Computed values

crystal & symmetry & system & functional & remark & result \\
\hline
tin at the coincidence interface joining Ru(0001) to a graphene bilayer & - & interfacial area of 0.82 nm² per solute, 13:16 surface-cell matching, rotated 13.9°, strains of -1% and -1% applied to the graphene & rev-vdW-DF2 & not checked against measurements; an idealized interface, with no sites tried inside the graphene & E$_{seg}$ at the most favorable segregation site, relative to a substitutional site in bulk Ru (negative if bound) -1.59 eV \\
amorphous Ga-Zn mixed oxide with a molar Ga-to-Zn ratio of 2:1 & - & O atom (neighbours Ga at 1.93 Å (which has 4 O), Ga at 1.94 Å (4 O), Zn at 2.03 Å (4 O), Ga at 2.09 Å (5 O); 3.52 Å from the defect) at an O vacancy holding one H (charge +1; as H on metal; the missing O was bonded to 3 Ga; nearest metals Ga at 1.6 Å, Ga at 2.7 Å, Ga at 3.2 Å, Ga at 3.4 Å and Zn at 3.4 Å) & LAK ΔSCF on r2SCAN geometries & not checked against measurements; a learned potential made the glass; without the cell's charged background, about 0.2 eV higher per unit of positive charge & O 1s core-level shift (CLS) from the mean O binding energy in the pristine film 0.10 eV \\
decomposition of surface-bound CH$_3$CH to surface-bound CH$_2$CH and hydrogen adatom on Rh(100) & - & - & RPBE//rev-vdW-DF2 & - & transition-state energy relative to the adsorbed reactant 0.60 eV \\
β-gallium(III) oxide & C2/m & zinc–lithium complex (Zn$_\text{Ga}$–Li$_\text{Ga}$), most favourable atomic arrangement for each defect charge & HSE06 & the pair may not be bound; the supercell may bias an open shell's anisotropy; its two charges lie on unlike sites or axes; not checked against measurements & defect level E(-1/-2) − E$_v$, hydrostatic strain with ΔV/V₀ = -1.5% 1.827 eV; defect level E(-1/-2) − E$_v$, hydrostatic strain with ΔV/V₀ = +1.5% 1.853 eV; defect level E(-1/-2) − E$_v$, (001) biaxial strain of -2% 1.641 eV; defect level E(-1/-2) − E$_v$, (001) biaxial strain of +2% 1.876 eV; (-1/-2) charge transition level above the VBM at -1% strain under uniaxial stress along [100] 1.751 eV; (-1/-2) charge transition level above the VBM at +1% strain under uniaxial stress along [100] 1.923 eV \\
zircon-type ZrSiO$_4$ & - & vacancy–phosphorus complex (V$_\text{Zr}$–P$_\text{Si}$), charge 0, spin 1/2, about C1 symmetry, nucleus: Si with 4 O at 1.63 Å, 3.46 Å from the atom with the most spin & HSE06 & this charge is never the stable one & integrated spin magnetization in the atom's Voronoi volume 0.000 electrons \\
the reaction SiH4* → SiH3* + H* on Si-terminated HfSi(210) (axes b < c < a) & - & - & harmonic transition-state theory on r2SCAN+rVV10//rev-vdW-DF2 & the same calculation in rev-vdW-DF2 missed its lab check on barriers & log₁₀ of the forward rate constant k$_f$ (s⁻¹) at 200 °C 11.4; log₁₀ of the forward rate constant k$_f$ (s⁻¹) at 300 °C 11.7; log₁₀ of the forward rate constant k$_f$ (s⁻¹) at 400 °C 12.0; log10 of the site-normalized backward rate constant in s⁻¹ at unit coverages, 300 °C 10.9; log10 of the reaction probability per incident gas molecule at 300 °C 0.0 \\
cobalt disilicide & Fm$\bar{3}$m & complex of a cobalt vacancy and vanadium in an interstitial position, in a hole beside the vacant site & RPBE & not checked against measurements & formation energy referenced to V substituting for Co -1.18 eV; ΔE$_f$ relative to the most stable V site (Co-rich limit set by E$_f$ = 0 for a native defect) 1.39 eV; ΔE$_f$ relative to the most stable V site (Si-rich limit set by E$_f$ = 0 for a native defect) 0.49 eV; formation energy relative to the most stable V site, at the midpoint of the chemical potential range 0.94 eV \\
otherwise clean InAs(110) surface & - & reaction Ga(CH3)2* → GaCH3* + CH3* (decomposition of an adsorbed fragment; the group's CH3 moves to a surface In atom that is bonded to its site, and its Ga atom bonds to a surface As atom that is two bonds from its site) at two bonded surface atoms (In-CH3 and As-Ga(CH3)2), in-plane supercell area 1.57 nm² & transition-state theory on RPBE//r2SCAN+rVV10 & r2SCAN+rVV10 missed its lab check on barriers & log10[k(400 °C)/s⁻¹] 6.8; log10[k(550 °C)/s⁻¹] 7.9; log10[k(700 °C)/s⁻¹] 8.7 \\
amorphous Ga-Zn oxide (Ga:Zn = 1:1) & - & O atom (bonded to 2 Ga and 2 Zn; 3.80 Å from the defect) at an O vacancy (charge +2; the missing O was bonded to 1 Ga and 2 Zn; nearest metals Zn at 1.9 Å, Ga at 2.4 Å, Zn at 2.4 Å, Ga at 2.7 Å and Zn at 2.8 Å) & LAK on r2SCAN geometries & such values missed their lab check; a learned potential made the glass & ¹⁷O C_Q -1.54 MHz \\
lone Pb adatom on F/Si(111) with every first-layer Si atom bearing one F & - & - & r2SCAN+rVV10 & this method missed its lab check on metal adatoms; the adatom is metastable, as it's lower once it enters or rearranges the surface; an idealized termination & E$_{ads}$ (vs. isolated atom, negative = bound) -1.048 eV \\
a-SiO$_2$ (4.1 OH/nm²) & - & band of the Si-O stretch of OH bonded to Si (mixed with the motion of the slab's own bonds; the lower in wavenumber of 2 such; one mode per cell) at the reacting site before the step O-H* + O-HfI3* → (O)2HfI2* + HI (earlier: HfI4 binds at O-H and loses I as HI), 1.5 nm² per periodic cell & rev-vdW-DF2 & one small patch, and a learned potential made the glass & average interatomic distance in the bonds that stretch 1.629 Å \\
pristine (101) facet of anatase TiO$_2$ & - & C atom (bonded to 3 H and Si; one of 3 alike) of intact adsorbed SiHMe3, at a coverage of 0.86/nm² & HSE06 ΔSCF on r2SCAN+rVV10 geometries & its lab check passed, but had no case like this & C 1s binding energy (referenced to the vacuum level of the adsorbate-free surface, calibrated to one measured line) 289.73 eV \\